compound, symmetry, case, theory, remark, result
GeSi5, C222, (001) plane strained biaxially by -1.5%, DFT (r2SCAN), -, "hole mass (harmonic mean over directions) 0.201 m_e; energy relative to the unstrained cell 5.349 meV/atom; mean in-plane stress, positive in tension -2.809 GPa"
RbLiHgSe2, I-4m2, -, DFT-PBEsol, -, hole mass (harmonic mean over directions) 0.256 m_e
RbYCl2Br2, R3m, -, DFT-PBEsol, -, hole mass (harmonic mean over directions) 1.177 m_e
Cs2PdF3Br, Amm2, -, vdW-DF2, doubtful: it relaxed to a cell whose proportions differ from the given one's by over 8%, hole mass (harmonic mean over directions) 3.171 m_e
Au2HfSSe2, C2/m, -, OFR2, -, hole mass (harmonic mean over directions) 0.505 m_e
RbNa2Li3P2, R-3m, -, PBEsol+D3(BJ), -, hole mass (harmonic mean over directions) 0.683 m_e
ZnCdSi2As4, I-4, -, PBEsol+D3, -, hole mass (harmonic mean over directions) 0.176 m_e; shear modulus (Hill average) 36.56 GPa; Young's modulus (Hill average) 95.24 GPa; elastic constant C11 117.6 GPa; elastic constant C12 64.88 GPa
CdHg3Zn3S7, R3m, -, DFT-PBEsol, doubtful: the gap is so narrow that the bands may be inverted, hole mass (harmonic mean over directions) 0.157 m_e